{"compound": "Al2O3 on (0001)-oriented SiC (4H polytype)", "system": "Al atom (bonded to 3 O at 1.81 to 1.91 Å and 1 Al at 2.48 Å; 1.9 Å from the defect's centre; 5.0 Å into the amorphous Al2O3 from the interface at the C face (000-1) of 4H-SiC) at an O vacancy (charge 0; 5.3 Å into the amorphous Al2O3 from the interface at the C face (000-1) of 4H-SiC) in a stack", "method": "PBEsol ΔSCF on HSE06 geometries", "remark": "atoms' shifts narrowly missed their lab check; one small model of the interface; the frozen core made Al's shifts 12% off in test molecules", "core-level shift (CLS) of Al 2p from its mean binding energy inside the pristine (defect-free) amorphous Al2O3 [eV]": -0.70, "Al 2p binding energy shift due to initial-state effects, relative to the line averaged over the interior of the amorphous Al2O3 before the defect is introduced [eV]": -0.20, "Al 2p final-state shift, referenced to the mean peak position in the interior of the pristine amorphous Al2O3 [eV]": -0.50}
{"compound": "cubic yttrium oxide", "space_group": "Ia-3", "system": "N at the O position, total spin moment of 1 μB in the 0 charge state and 0 μB in the -1 charge state", "method": "HSE06", "(0/−) level relative to the valence band maximum [eV]": 2.44, "(0/−) level's depth below the conduction band minimum [eV]": 3.22}
{"compound": "ZB indium arsenide", "system": "Mg interstitial defect, +2 charge state, 1 × 10²⁰ defects per cm³, at 300 K within the relaxation time approximation, excluding scattering by free carriers", "method": "r²SCAN + T-matrix and Boltzmann transport", "remark": "this method missed its lab check on dopants that give free carriers; the defect's scattering is probably a little low; the host's gap nearly or wholly closes in this functional", "phonon frequency at 50% cumulative lattice thermal conductivity [THz]": 0.96, "MFP at the 50% point of the phonon thermal conductivity accumulation function [nm]": 450}
{"compound": "AlN(10-10) with one NH2 adsorbed at each top-layer Al site and one H at each top-layer N site", "system": "Zr atom (in C9H17N2Zr; bonded to 2 N and 5 C, and to 2 N of the surface) of the adsorbed product of the step N-H* + ZrCp(NMe2)3 → N-Zr(C5H5)(NMe2)2* + HNMe2, surface concentration Γ = 1.08 nm⁻²", "method": "PBEsol ΔSCF on r²SCAN+rVV10 geometries", "remark": "not checked against measurements; the product may have lower forms; less sure for a transition metal in a compound", "core-electron binding-energy shift, Zr 3d5/2, relative to Zr bonded to 3 N and 5 C in ZrCp(NMe2)3 gas [eV]": -1.13}
{"compound": "non-crystalline In–Ga–Zn oxide with [In]:[Ga]:[Zn] = 10:1:1", "system": "In atom (with a share of the trapped electrons; neighbours O at 2.19, 2.19, 2.20 and 2.24 Å; nearest metal In at 3.01 Å; 2.76 Å from the defect) at interstitial H (charge -1; as a hydroxyl; nearest metals Ga at 2.7 Å, Zn at 2.7 Å, In at 2.8 Å, In at 3.0 Å and In at 3.2 Å)", "method": "r²SCAN ΔSCF", "remark": "not checked against measurements; a learned potential made the glass; it may ionize in a larger cell; metals trap two of the electrons, and in HSE06 such forms are almost never as stable as charge +1; includes a lasting rearrangement of the glass; without the cell's charged background, about 0.2 eV higher per unit of positive charge", "ΔBE(In 3d) relative to the In mean in the defect-free film [eV]": -0.29}
{"compound": "zinc-blende GaP", "space_group": "F-43m", "system": "S on P's site next to a vacancy of Ga, charge -1, spin 1/2, about Cs symmetry, nucleus: Ga with 4 P at 2.37 to 2.41 Å, 2.37 Å from the atom with the most spin, mean of 2 alike", "method": "r²SCAN on HSE06 geometries", "local spin population from Voronoi analysis [electrons]": 0.024}
{"compound": "SiO2/Si(001) (biaxial strain: 1.5%, compressive)", "system": "added O atom (bonded to 2 Si at 1.62 Å with an angle of 155°; 8.1 Å into the Si from the interface) at interstitial O (charge 0; 8.1 Å into the Si from the interface) in a stack", "method": "HSE06", "remark": "one small model of the interface", "IAO partial charge on O in the ground state [e]": -0.92}
{"compound": "cathodic half-reaction [TeO2F(OH)3]²⁻ + 2 H⁺ + 2 e⁻ → [TeO2F(OH)]²⁻ + 2 H2O in aqueous medium", "method": "ωB97M-V/SMD//B3LYP-D4 with no outer waters", "remark": "this method missed its lab check; the method's mean absolute error on like measurements is 0.49 V", "standard electrode potential vs SHE [V]": 0.99}
{"compound": "zinc-blende GaAs", "space_group": "F-43m", "system": "Si on As's site next to a vacancy of Ga, net spin 0 μB at charge -2 and 1 μB at charge -3", "method": "r2SCAN", "remark": "the pair isn't bound at some charges; such values missed their lab check", "Franck–Condon shift d_FC in charge state -2, from the geometry of charge state -3 [eV]": 0.11, "Huang–Rhys factor on the q = -2 potential energy surface, starting from the q = -3 structure": 7.1, "ħΩ (charge -2, -2/-3 configuration coordinate) [meV]": 15, "Franck–Condon shift d_FC in charge state -3, from the geometry of charge state -2 [eV]": 0.13, "Huang–Rhys factor on the q = -3 potential energy surface, starting from the q = -2 structure": 7.9, "ħΩ (charge -3, -2/-3 configuration coordinate) [meV]": 15}
{"compound": "Ge(111) with one H on every top Ge atom after H→Br exchange of 7.2 per nm²", "system": "surface unit cell of 1.25 nm²", "method": "r²SCAN+rVV10", "number of back bonds broken in the simulation cell": 0}
{"compound": "beta-gallium oxide", "space_group": "C2/m", "system": "Li–Be defect pair (Li(Ga)–Be(Ga)), charge 0, spin 1/2, on the Ga site with 4 O at a mean 1.84 Å and the Ga site with 4 O at a mean 1.84 Å, about C1 symmetry, nucleus: Ga with 4 O at 1.82 to 1.86 Å, 3.14 Å from the atom with the most spin", "method": "PBEsol on HSE06 geometries", "⁶⁹Ga quadrupolar coupling constant C_Q [MHz]": 18.3, "local spin population from Voronoi analysis [electrons]": -0.002}
{"compound": "non-crystalline In–Ga–Zn oxide with [In]:[Ga]:[Zn] = 2:1:3", "system": "O atom (bonded to 1 In and 3 Zn; 2.64 Å from the defect) at interstitial H (charge -1; as H on metal; nearest metals Ga at 1.6 Å, Zn at 1.9 Å, Zn at 3.1 Å, In at 3.2 Å and In at 3.3 Å)", "method": "LAK on r²SCAN geometries", "remark": "such values missed their lab check; a learned potential made the glass; usually not the lowest form at this charge; includes a lasting rearrangement of the glass", "¹⁷O NMR quadrupolar coupling parameter C_Q [MHz]": -1.76}
{"compound": "ZrSi2", "space_group": "Cmcm", "system": "dissolved Ru, rich limits set by the pure elements or spontaneous vacancies, ignoring other compounds", "method": "RPBE on r²SCAN geometries", "remark": "the same calculation in r2SCAN missed its lab check", "equilibrium activation energy for diffusion by the Zr vacancy mechanism, relative to its most stable site (Zr-rich limit) [eV]": 9.37, "equilibrium E_a for Zr-vacancy-assisted diffusion from the ground-state site, Si-rich [eV]": 6.05}
{"compound": "aqueous-phase scission of the molybdenum–oxygen bond in MoO2(OH)-OMoO2OH (a molecular model for MoO3) by the HF2⁻ ion", "system": "no further explicit solvent waters, etchant at 1 M, metal binds the new group first", "method": "ωB97M-V/C-PCM//B3LYP-D4", "remark": "this method missed its lab check; another path, with a much lower barrier, may be taken instead; the metal has fewer neighbors than in many solids, so may react far more easily than its film; the metal may hold too few waters; with so few waters the barrier may be far off; ωB97M-V's barriers on metals are below measured ones; forms with a further bridge, which can be much lower, were left out", "activation free energy at 25 °C (largest rise from the reactants or any earlier minimum) [kJ/mol]": 2.8, "per-bond log10 TST rate (rate in s⁻¹) for 1 M etchant at T = 25 °C": 12.3}
{"compound": "gas-phase reaction of Ru(CH2CHCH2)2 with H2O giving the oxidative-addition product RuH(CH2CHCH2)2(OH)", "method": "ωB97X-D3(BJ)", "Δ_rS(298 K, 1 bar) [J/(mol K)]": -155.8, "reaction zero-point energy change ΔE_ZPE [kJ/mol]": 11.8}
{"compound": "diamond (Fd-3m structure) in which indium substitutes for 1.56% of the carbon atoms (2.8×10²¹ impurities per cubic centimeter)", "system": "non-SOC calculation, ordered array of neutral impurities, host at its undoped r2SCAN lattice constants", "method": "LAK on r²SCAN geometries", "remark": "not checked against measurements", "calculated band gap E_g of the undoped host [eV]": 4.748}